Simulation summary

| Formula | Space group | Functional | Remark | Formation energy [eV per atom] | experiment |
|---|---|---|---|---|---|
| MgCd4S5 | I-4m2 | GGA-PBEsol | - | -0.8 | - |
| Mn3RhSe8 | P-3m1 | r²SCAN | doubtful: it includes the strain energy of another functional's geometry | -0.6 | - |
| AgAu5 | Cmmm | r²SCAN+D3(BJ) | - | 0.0 | - |
| SrCO3 | Ama2 | GGA-PBEsol | - | -2.3 | SrCO3 (Pnma): formation enthalpy = -1220.1 kJ/mol (298 K) |
| SnZn2GeN4 | Pmn21 | PET-OMAD-S (machine-learned potential) | - | -0.2 | - |
| Sr2Pt2Al3GaSi2 | C2 | GGA-PBEsol | - | -0.8 | - |
| ordered Mo1.5W0.5O3 | R3 | GGA-PBEsol | - | -1.8 | - |
| Zr4ZnGaC2 | P-6m2 | SevenNet-l3i5 (machine-learned potential) | - | -0.7 | - |